At the rVV10 level, TiHf2S2Se4 [P3m1] (at 0.5 GPa) shows an elastic tensor component C44 of 12.81 GPa and a ν_H of 0.246.

At the SevenNet-0 (machine-learned potential) level, TiIr2Ni [I-4m2] shows an elastic tensor component C44 of 81.82 GPa and a ν_H of 0.399.

At the GFN1-xTB (tight binding) level, W3Se4 [R-3, No. 148] shows an elastic tensor component C44 of 30.11 GPa, a ν_H of 0.304, a longitudinal wave velocity of the polycrystalline aggregate of 2.380 km/s, a speed of sound (shear waves, polycrystal) of 1.264 km/s and a Debye characteristic temperature from elastic data of 152.5 K.

According to MACE-MPA-0 (machine-learned potential), CrCu4 [I4/m] has an elastic tensor component C44 of 76.33 GPa, a ν_H of 0.362, a longitudinal wave velocity of the polycrystalline aggregate of 4.649 km/s, a speed of sound (shear waves, polycrystal) of 2.159 km/s and a Debye characteristic temperature from elastic data of 310.6 K.

At the r2SCAN meta-GGA level, A-site-ordered perovskite YV4Cu3O12 shows an elastic tensor component C44 of 103.9 GPa, a largest on-site spin moment of 0.924 μB, a ν_H of 0.295, a longitudinal wave velocity of the polycrystalline aggregate of 8.226 km/s, a speed of sound (shear waves, polycrystal) of 4.436 km/s and a Debye characteristic temperature from elastic data of 691.6 K.

At the SevenNet-l3i5 (machine-learned potential) level, Cu2GaAlO4 [P-3m1] shows an elastic tensor component C44 of 32.47 GPa, a ν_H of 0.327, a longitudinal wave velocity of the polycrystalline aggregate of 6.707 km/s, a speed of sound (shear waves, polycrystal) of 3.399 km/s and a Debye characteristic temperature from elastic data of 513.6 K.

At the PET-OMat-S (machine-learned potential) level, HfCuPb [P63/mmc] shows an elastic tensor component C44 of 54.24 GPa, a ν_H of 0.337, a longitudinal wave velocity of the polycrystalline aggregate of 3.428 km/s, a speed of sound (shear waves, polycrystal) of 1.699 km/s and a Debye characteristic temperature from elastic data of 210.9 K.

According to r²SCAN+D3(BJ), VS2H [R3m, No. 160] (same cell size and shape as NbS2H) (remark: doubtful: the result may have an error that comes from the set-up or the analysis) has an elastic tensor component C44 of 14.01 GPa.

At the PET-OMAD-S (machine-learned potential) level, Rh3Ru5 [I-4m2] shows an elastic tensor component C44 of 227.0 GPa, a ν_H of 0.229, a longitudinal wave velocity of the polycrystalline aggregate of 6.734 km/s, a speed of sound (shear waves, polycrystal) of 3.992 km/s and a Debye characteristic temperature from elastic data of 554.3 K.

At the SevenNet-l3i5 (machine-learned potential) level, Y2CrPt3Si4 [P-4m2, No. 115] shows an elastic tensor component C44 of 38.98 GPa, a ν_H of 0.383, a longitudinal wave velocity of the polycrystalline aggregate of 4.643 km/s, a speed of sound (shear waves, polycrystal) of 2.020 km/s and a Debye characteristic temperature from elastic data of 263.1 K.

According to MACE-MPA-0 (machine-learned potential), CaMg2Hf9P3 [P-3m1, No. 164] has an elastic tensor component C44 of 71.26 GPa, a ν_H of 0.313, a longitudinal wave velocity of the polycrystalline aggregate of 4.356 km/s, a speed of sound (shear waves, polycrystal) of 2.272 km/s and a Debye characteristic temperature from elastic data of 267.0 K.

According to PET-OMat-S (machine-learned potential), In4Al3NP6 [R3m, No. 160] has an elastic tensor component C44 of 33.23 GPa, a ν_H of 0.279, a Vickers hardness H_V from an empirical formula of 5.671 GPa, a longitudinal wave velocity of the polycrystalline aggregate of 5.596 km/s, a speed of sound (shear waves, polycrystal) of 3.098 km/s and a Debye characteristic temperature from elastic data of 364.3 K.